compound & case & method & remark & thermochemical threshold energy at 0 K [eV] \\
\hline
gas-phase dissociative electron attachment e⁻ + C2H3F → CH2=CF⁻ + H & parent molecule: fluoroethylene & r²SCAN-D4//ωB97X-D3(BJ) & not checked against measurements & 3.27 \\
gas-phase dissociative ionization e⁻ + In(OiPr)3 → In(OiPr)2 + OiPr⁺ (rearranged) + 2 e⁻ & - & ωB97M-V//ωB97X-D3(BJ) & not checked against measurements & 8.69 \\
SnF + F⁻ channel of DEA to gaseous SnF$_2$ & - & CCSD(T)//ωB97X-D3(BJ) & not checked against measurements & 1.92 \\
the gas-phase dissociative ionization e⁻ + InCl3(OH2) → InCl2(OH2) + Cl⁺ + 2 e⁻ & - & CCSD(T)//ωB97X-D3(BJ) & not checked against measurements & 16.77 \\